First-principles data

T-phase (P4mm) PbZr₀.₅Ti₀.₅O₃ (001) layer between two grounded Au (001) contacts, 16 cation planes thick, ending in (Zr,Ti)O2 below and PbO above, ordered alloy, fcc Au strained to fit the film, abrupt single-domain model, polarized toward the top interface, planes counted from the interface that the polarization points away from; r²SCAN+rVV10 (remark: not checked against measurements); mean cation Bader charge in cation plane 13: 2.47 e; mean cation Bader charge in cation plane 14: 1.40 e; mean cation Bader charge in cation plane 15: 2.47 e; mean cation Bader charge in cation plane 16: 1.15 e